DFT results

| formula | symmetry | method | lowest Γ-point phonon frequency excluding acoustic modes (imaginary reported as negative) [cm-1] |
|---|---|---|---|
| BaW2S6 | C2/m | HISS+SOC | 31.75 |